{"compound": "P2 Pd1 Sm2", "space_group": "P6_3/mmc", "method": "DFT (r2SCAN)", "density ρ [g/cm3]": 7.19, "decomposition energy (negative if stable) [meV per atom]": 0, "N(E_F) [per eV per atom]": 0.32}
{"compound": "Cu3 O2 Rb1", "space_group": "P-3m1", "method": "DFT (r2SCAN)", "density ρ [g/cm3]": 4.38, "decomposition energy (negative if stable) [meV per atom]": 10, "cohesion energy [eV per atom]": 3.80}
{"compound": "Sr3MgZn3", "space_group": "Cmcm", "method": "DFT (r2SCAN)", "density ρ [g/cm3]": 3.88, "decomposition energy (negative if stable) [meV per atom]": 15, "cohesion energy [eV per atom]": 1.82, "N(E_F) [per eV per atom]": 0.68}
{"compound": "Ge1 Si1 Te3", "space_group": "P-31m", "method": "hybrid DFT (HSE06)", "density ρ [g/cm3]": 5.33, "decomposition energy (negative if stable) [meV per atom]": 49}
{"compound": "Ba4ZrTi3O12", "space_group": "I4mm", "method": "DFT (r2SCAN)", "density ρ [g/cm3]": 6.06, "decomposition energy (negative if stable) [meV per atom]": 7, "cohesion energy [eV per atom]": 6.55}
{"compound": "Gd2Mn2C3", "space_group": "C2/m", "method": "DFT (r2SCAN)", "density ρ [g/cm3]": 8.02, "decomposition energy (negative if stable) [meV per atom]": 32, "cohesion energy [eV per atom]": 5.62, "N(E_F) [per eV per atom]": 0.23}
{"compound": "B3 In1 O6", "space_group": "C2", "method": "DFT (r2SCAN)", "density ρ [g/cm3]": 3.37, "decomposition energy (negative if stable) [meV per atom]": 43, "cohesion energy [eV per atom]": 6.17}
{"compound": "Ba6 Ir1 O2", "space_group": "C2/m", "method": "DFT (r2SCAN)", "density ρ [g/cm3]": 5.21, "decomposition energy (negative if stable) [meV per atom]": 81, "cohesion energy [eV per atom]": 4.03, "N(E_F) [per eV per atom]": 0.57}
{"compound": "NaGaTe2", "space_group": "I4/mcm", "method": "DFT (r2SCAN)", "density ρ [g/cm3]": 4.96, "decomposition energy (negative if stable) [meV per atom]": 8, "cohesion energy [eV per atom]": 2.83}
{"compound": "N4 Sc5", "space_group": "C2/m", "method": "DFT (r2SCAN)", "density ρ [g/cm3]": 4.04, "decomposition energy (negative if stable) [meV per atom]": 4, "cohesion energy [eV per atom]": 6.31, "N(E_F) [per eV per atom]": 0.22}
{"compound": "In5 Te6", "space_group": "R-3m", "method": "r²SCAN+rVV10", "density ρ [g/cm3]": 6.63, "decomposition energy (negative if stable) [meV per atom]": 29, "cohesion energy [eV per atom]": 2.97, "N(E_F) [per eV per atom]": 0.34}
{"compound": "La3BiO6", "space_group": "Cmcm", "method": "DFT (r2SCAN)", "density ρ [g/cm3]": 6.76, "decomposition energy (negative if stable) [meV per atom]": 12, "cohesion energy [eV per atom]": 6.21}
{"compound": "Nb7 Rh1", "space_group": "R-3m", "method": "DFT (r2SCAN)", "density ρ [g/cm3]": 9.00, "decomposition energy (negative if stable) [meV per atom]": 13, "cohesion energy [eV per atom]": 6.44, "N(E_F) [per eV per atom]": 0.74}
{"compound": "russellite Bi2WO6", "method": "DFT (r2SCAN)", "density ρ [g/cm3]": 9.28, "decomposition energy (negative if stable) [meV per atom]": -44, "cohesion energy [eV per atom]": 5.13, "measured": "density 9.5 g/cm³"}
{"compound": "Ir1 Mn1 Zr1", "space_group": "Imma", "method": "DFT (r2SCAN)", "density ρ [g/cm3]": 11.49, "decomposition energy (negative if stable) [meV per atom]": -38, "cohesion energy [eV per atom]": 6.05, "N(E_F) [per eV per atom]": 0.63}
{"compound": "Ge3 Nb3 Sc2", "space_group": "Amm2", "method": "DFT (r2SCAN)", "density ρ [g/cm3]": 6.77, "decomposition energy (negative if stable) [meV per atom]": 17, "cohesion energy [eV per atom]": 5.58, "N(E_F) [per eV per atom]": 0.45}
{"compound": "Cu1 Hf4 N2", "space_group": "Cmcm", "method": "DFT (r2SCAN)", "density ρ [g/cm3]": 13.06, "decomposition energy (negative if stable) [meV per atom]": -7, "cohesion energy [eV per atom]": 6.79, "N(E_F) [per eV per atom]": 0.36}
{"compound": "Cu17 Sc2", "space_group": "R-3m", "method": "DFT (r2SCAN)", "density ρ [g/cm3]": 7.94, "decomposition energy (negative if stable) [meV per atom]": 39, "cohesion energy [eV per atom]": 3.97, "N(E_F) [per eV per atom]": 0.47}
{"compound": "Ga1 Ni1 Sm1", "space_group": "P-62m", "method": "DFT (r2SCAN)", "density ρ [g/cm3]": 8.44, "decomposition energy (negative if stable) [meV per atom]": 22, "N(E_F) [per eV per atom]": 0.79}
{"compound": "Ca1 Ho2 N4 Zr1", "space_group": "I4/mmm", "method": "DFT (r2SCAN)", "density ρ [g/cm3]": 7.82}
{"compound": "Ge2 W1", "space_group": "Pnma", "method": "revTPSS", "density ρ [g/cm3]": 11.78, "N(E_F) [per eV per atom]": 0.13, "measured": "Ge2 W1 (MoSi2 type, I4/mmm): density 12.1 g/cm³ (X-ray density, Ge-rich limit of homogeneity range, X-ray powder diffraction)"}
{"compound": "PbFCl-type BaBrF", "method": "DFT (r2SCAN)", "density ρ [g/cm3]": 5.13, "decomposition energy (negative if stable) [meV per atom]": -66, "cohesion energy [eV per atom]": 4.86, "measured": "density 4.96 g/cm³ (291 K)"}
{"compound": "ordered Sr0.75Ca0.25Si2", "space_group": "R32", "method": "DFT (r2SCAN)", "density ρ [g/cm3]": 3.20, "decomposition energy (negative if stable) [meV per atom]": 15, "cohesion energy [eV per atom]": 4.14, "N(E_F) [per eV per atom]": 0.15}
{"compound": "Ba1 Ge1 Se4 Zn1", "space_group": "Ama2", "method": "DFT (r2SCAN)", "density ρ [g/cm3]": 4.78, "decomposition energy (negative if stable) [meV per atom]": -3, "cohesion energy [eV per atom]": 3.62, "measured": "density 4.897 g/cm³ (orthorhombic, from X-ray cell)"}
{"compound": "Mg2 S3 Zn1", "space_group": "Cmc2_1", "method": "r²SCAN+rVV10", "density ρ [g/cm3]": 2.71, "decomposition energy (negative if stable) [meV per atom]": 44, "cohesion energy [eV per atom]": 3.84}
{"compound": "In1 O19 Ta7", "space_group": "P-6c2", "method": "r²SCAN+rVV10", "density ρ [g/cm3]": 8.49, "decomposition energy (negative if stable) [meV per atom]": 35, "cohesion energy [eV per atom]": 7.26}
{"compound": "Br7 Hg6 Sb5", "space_group": "Pa-3", "method": "r²SCAN+rVV10", "density ρ [g/cm3]": 7.08, "decomposition energy (negative if stable) [meV per atom]": -24, "cohesion energy [eV per atom]": 2.00}
{"compound": "SrIrSnH2", "space_group": "P63/mmc", "method": "DFT (r2SCAN)", "density ρ [g/cm3]": 8.08, "decomposition energy (negative if stable) [meV per atom]": 51, "cohesion energy [eV per atom]": 3.95, "N(E_F) [per eV per atom]": 0.33}
{"compound": "AgCdGaTe3", "space_group": "Cc", "method": "r²SCAN+rVV10", "density ρ [g/cm3]": 5.89, "decomposition energy (negative if stable) [meV per atom]": 15, "cohesion energy [eV per atom]": 2.86}
{"compound": "As1 In3 P2", "space_group": "Cc", "method": "r²SCAN+rVV10", "density ρ [g/cm3]": 5.06, "decomposition energy (negative if stable) [meV per atom]": 2, "cohesion energy [eV per atom]": 3.37}
{"compound": "Al1 Se1", "space_group": "R3m", "method": "r²SCAN+rVV10", "density ρ [g/cm3]": 3.52, "decomposition energy (negative if stable) [meV per atom]": 11, "cohesion energy [eV per atom]": 4.04}
{"compound": "CrSe2", "space_group": "P-3m1", "method": "r²SCAN+rVV10", "density ρ [g/cm3]": 5.74, "decomposition energy (negative if stable) [meV per atom]": 43, "cohesion energy [eV per atom]": 3.70, "N(E_F) [per eV per atom]": 0.49}